1. fluorinated monoclinic HfO2(-111), with 18.3 F per nm², ligand transfer F* + SOCl2 → Cl* + SOFCl, which hands Cl to a top Hf atom (originally bonded to 5 F and 3 O), 1.31 nm² cell: ωB97M-V//r2SCAN+rVV10 (remark: not checked against measurements; other bonds change too; the starting site has a lower form; the surface is metastable, as it has a lower form) energy change of reaction, separated reactants to products after desorption 0.27 eV, energy of the adsorbed product state with respect to the separated reactants 0.09 eV, desorption energy of the product molecule 0.18 eV
2. HfO2 (polar orthorhombic Pca2₁) doped with Al on 6.25% of the cation sublattice and charge-balanced by vacancies on 1.56% of O sites, (001) thin film, in-plane biaxial strain -1%, one Hf30Al2O63 quasirandom supercell, homogeneous ferroelectric switching along the Pbcm path in which O²⁻ penetrates the cation planes: r2SCAN+rVV10 volume per cation site at the transition state 31.89 Å³, calculated band gap (at the transition state) 3.98 eV
3. gas-phase dissociation ReO3(OMe)⁺ → ReO3 + OCH3⁺ (rearranged): ωB97M-V//ωB97X-D3(BJ) (remark: not checked against measurements) energy of dissociation at 0 K 0.05 eV
4. initially bare a-InGaZnO4 with 7.7 HF adsorbed per nm², 1.16 nm² slab cell: r2SCAN+rVV10 (remark: a rebuilt layer, which a real surface needn't reach; from a provisional projection; one patch of a glass that a learned potential made) ICOHP(H-O), mean for added H bonded to 1 O -9.24 eV, ICOBI bond index of the H–O bonds, averaged over added H with O coordination number 1 0.76
5. CH3C(C)CHC(CH3)CH2O* → CH3C(C)CHC(CH3)CHO* + H* on Ru(10-11): RPBE//rev-vdW-DF2 (remark: not checked against measurements) ΔE of reaction with adsorbates at infinite separation -0.70 eV
6. O vacancy near the nitrided SiO2/4H-SiC interface (polar faces), C-face 4H-SiC(000-1) with nitrided SiO2, site bonded to 2 Si in the amorphous SiO2, 2.3 Å from interface 2: HSE06 (remark: one site in one model) net spin moment, q = +1 1 Bohr magnetons, smallest Si-Si interatomic distance across the vacant site (charge state +1) 4.04 Å, largest atomic Hirshfeld spin population, on Si, charge state +1 0.62 Bohr magnetons
7. (433) twin boundary in C11b-structured WSi2: PBEsol (remark: not checked against measurements) excess energy of the grain boundary per unit area 1.805 J/m^2
8. gas-phase reaction GaMeCl2 → GaCl2 + Me: a collision-limit estimate on ωB97M(2)//PBE0-D3(BJ) (remark: not checked against measurements) upper limit of log10 k∞ (k∞ in s⁻¹) at 200 °C -17.6, upper limit of log10 k∞ (k∞ in s⁻¹) at 300 °C -11.4, upper limit of log10 k∞ (k∞ in s⁻¹) at 400 °C -7.1
9. gaseous InMe2(NiPr2), name: (diisopropylamido)dimethylindium: ωB97M-V without VV10//ωB97X-D3(BJ) dipole moment 0.27 D
10. wurtzite GaN with Sc on 8.33% of the cation sites, (0001) film at +1% biaxial strain, one quasi-random Ga44Sc4N48 cell, single domain: r²SCAN (remark: not checked against measurements) piezoelectric tensor component e33 1.09 C/m2, piezoelectric tensor component e31 -0.35 C/m2, piezoelectric tensor component e15 -0.22 C/m2, e31,f -0.68 C/m2
11. aqueous conversion of [Fe(C6H4O2)(OH)(H2O)3] (distorted octahedral, sextet, ligand bound by 2 phenolic O) to [Fe(C6H5O2)(OH)2(H2O)2] (octahedral, sextet, ligand bound by 1 phenolic O and 1 phenolic OH, protonated at coordinated phenolic O), balanced by liquid water; ligand, in any protonation state: catecholate: PBE0-D3(BJ)/SMD//B3LYP-D4 with no outer waters (remark: not checked against measurements) standard-state Gibbs free energy change (25 °C) 21.1 kJ/mol
12. wurtzite zinc(II) oxide, defect pair of substitutional indium on the zinc site and substitutional nitrogen on the oxygen site, charge state 0: r²SCAN 3-atom average of the Zn net atomic charge (Bader) at 2.4 Å from the defect center 1.21 e, 3-atom average of the O net atomic charge (Bader) at 2.6 Å from the defect center -1.27 e, 4-atom average of the O net atomic charge (Bader) at 3.4 Å from the defect center -1.27 e, 3-atom average of the O net atomic charge (Bader) at 4.0 Å from the defect center -1.27 e, atoms-in-molecules (AIM) charge of one zinc atom 4.1 Å from the defect's center 1.28 e, atoms-in-molecules (AIM) charge of one oxygen atom 4.3 Å from the defect's center -1.28 e
13. dissociative electron attachment to gas-phase ZnClI yielding I⁻ and ZnCl: r2SCAN-D4//ωB97X-D3(BJ) (remark: not checked against measurements) minimum energy thermochemically required for the reaction at 0 K 0.23 eV
14. wurtzite aluminium nitride, substitutional arsenic on the aluminum site, charge +2, atom: N with 1 As at 1.82 Å and 3 Al at 1.97 to 1.99 Å, 1.8 Å from the defect: HSE06 ΔSCF on r2SCAN geometries (remark: such values missed their lab check) EB(N 1s) − EB(N 1s, perfect crystal) 2.48 eV
15. [Ag(NH3)(H2O)3]⁺ in aqueous solution, roughly tetrahedral, singlet: B3LYP-D4/C-PCM with no outer waters distance from the most positive H to its bonded O atom 0.970 Å, zero-point energy (ZPE) 280.8 kJ/mol, CN(Ag) 4
16. one Ag atom on free-standing monolayer 1H-WS2 with one S vacancy in the upper face: RPBE on r2SCAN+rVV10 geometries (remark: the same calculation in r2SCAN+rVV10 missed its lab check) E_sheet + E_free atom − E_sheet+atom at the most stable site 1.17 eV, energy at the top of the pass-through barrier, relative to the atom far from the sheet 5.89 eV, energy of the most strongly bound site measured from the adatom state on the pristine sheet -1.13 eV, transition-state energy for passing through the sheet, relative to an adatom on the pristine sheet 5.92 eV
17. gaseous ZrF(OH), name: fluoro(hydroxo)zirconium: CCSD(T)//ωB97X-D3(BJ) (remark: not checked against measurements; a ground state's spin is unsure) ionization energy (adiabatic) 6.68 eV, vertical first electron affinity 0.88 eV, adiabatic electron affinity (AEA) 0.96 eV
18. reaction in which H2O2 in water oxidizes the germanium–silicon bond of the SiGe model cluster Ge(SiH3)(OH)2-SiH3, 6 more waters included explicitly, 1 mol dm⁻³ etchant, oxidation proceeds stepwise: PBE0-D3(BJ)/SMD//B3LYP-D4 (remark: this method missed its lab check; no saddle was found, so a constrained structure stands in for it) Gibbs free energy of TS2 (Ge–Si bond cleavage) relative to the separated reactants at 25 °C 62.6 kJ/mol
19. gaseous [Y(NHMe)3]2: PBE0-D3(BJ) r_min(Y–N), centre to ligand 2.153 Å, largest Y-N separation between central Y and a ligand N 2.367 Å, IAO charge on the central Y 1.28 e, q_Bader(Y), central atom 2.11 e, distance between the two central atoms 3.562 Å
20. single H2 molecule on suspended graphene with a one-ring hexavacancy whose 6 edge carbons are substituted by nitrogen: HSE06-D3(BJ) on r2SCAN+rVV10 geometries (remark: r2SCAN+rVV10 missed its lab check on the few such cases measured; the molecule can also react with the sheet) energy of the physisorbed state relative to the separated adsorbate and surface -0.102 eV
21. gas-phase ion-pair formation e⁻ + MoCl4(NEtMe) → MoCl4⁻ + NEtMe⁺ (rearranged) + e⁻: r2SCAN-D4//ωB97X-D3(BJ) (remark: not checked against measurements) minimum energy thermochemically required for the reaction at 0 K 4.64 eV
22. monolayer MoSe2 with an adsorbed Co_6 cluster, lowest-energy isomer identified, without surface reaction: r2SCAN+rVV10 (remark: this method missed its lab check) Eb = [n E_adatom/slab − E_cluster/slab − (n − 1) E_slab]/n 0.86 eV, average binding energy per atom of the supported cluster, free-atom reference (positive = bound) 2.86 eV
23. titanium disilicide (Fddd), unsupported (001) film with a thickness of 0.64 nm, made, 3-atomic-layer slab with an ordered overlayer of 5.1 O atoms per nm² adsorbed on its upper surface, axes chosen so that a < b < c: PBEsol on rescaled r2SCAN geometries electronic density of states D(EF) per atom of the conducting material 0.480 states/(eV atom)
24. gaseous WCl3⁻, quintet, anion of: tungsten trichloride: B2GP-PLYP-D3(BJ)//ωB97X-D3(BJ) (remark: the triplet is spin-contaminated, so the true gap may differ much) electronic energy of the S = 1 state relative to the S = 2 state 0.47 eV